Calculations on Ruddlesden-Popper Sr2TiO4 [I4/mmm] with DFT-r2SCAN yield a theoretical density of 5.01 g/cc, a decomposition energy (negative if stable) of -11 meV/atom and an energy of cohesion of 6.15 eV per atom. Measurements on it find a density of 4.7 g/cm³.
Calculations on O$_{6}$V$_{2}$W [P4$_{2}$/mnm] with r²SCAN+rVV10 yield a theoretical density of 6.75 g/cc, a decomposition energy (negative if stable) of -34 meV/atom and an energy of cohesion of 6.52 eV per atom. Measurements on O6V2W (P42/mnm) find a density of 6560 kg/m³.
With DFT-PBE, we obtain for Ag$_{2}$As$_{2}$Ba$_{9}$S$_{7}$ [R$\bar{3}$m] a theoretical density of 4.77 g/cc, a decomposition energy (negative if stable) of 3 meV/atom and an energy of cohesion of 4.20 eV per atom.
With r²SCAN+rVV10, we obtain for As$_{4}$Cu$_{2}$Rb [I4/mmm] a theoretical density of 5.44 g/cc, an energy of cohesion of 3.24 eV per atom and a DOS(E$_{F}$) of 0.18 per eV per atom.
With DFT-r2SCAN, we obtain for half-Heusler RhSbZr a theoretical density of 8.41 g/cc and an energy of cohesion of 5.70 eV per atom.
Calculations on alpha-CdSO4 [Pmn21] with DFT-PBE yield a theoretical density of 4.42 g/cc, a decomposition energy (negative if stable) of 10 meV/atom and an energy of cohesion of 4.05 eV per atom. When it is measured, the density is 4.691 g/cm³ (293 K).
With r²SCAN+rVV10, we obtain for Cs$_{2}$Sb$_{2}$Si [Ibam] a theoretical density of 4.24 g/cc, a decomposition energy (negative if stable) of 40 meV/atom and an energy of cohesion of 2.85 eV per atom.
With DFT-r2SCAN, we obtain for CuLu$_{2}$PS$_{2}$ [C2] a theoretical density of 6.93 g/cc and an energy of cohesion of 5.32 eV per atom.
With DFT-PBE, we obtain for O$_{3}$PbTi [P4$_{1}$22] a theoretical density of 7.82 g/cc, a decomposition energy (negative if stable) of 33 meV/atom and an energy of cohesion of 5.80 eV per atom. Experimentally, O3PbTi (macedonite, tetragonal, P4mm) has a density of 7.82 g/cm³ (natural mineral).
Calculations on Cr$_{3}$O$_{6}$Rb$_{2}$ [P$\bar{3}$1m] with r²SCAN+U yield a theoretical density of 4.67 g/cc, a decomposition energy (negative if stable) of 81 meV/atom and a DOS(E$_{F}$) of 0.20 per eV per atom.
With DFT-r2SCAN, we obtain for AuKO$_{2}$ [P4/mbm] a theoretical density of 6.92 g/cc, a decomposition energy (negative if stable) of 51 meV/atom and an energy of cohesion of 3.35 eV per atom. Experimentally, AuKO2 (Pmmm) has a density of 7.06 g/cm³ (X-ray powder diffraction).
Calculations on Na5InS4 [P21212] with r²SCAN+rVV10 yield a theoretical density of 2.48 g/cc and an energy of cohesion of 3.25 eV per atom.